crystal & space group & case & functional & DOS near E$_{F}$ (about ±0.2 eV) [states/eV per atom] \\
\hline
trigonal PtTe$_{2}$ & P$\bar{3}$m1, trigonal & (11$\bar{2}$0) face, 6.1 Å slab & LDA & 0.428 \\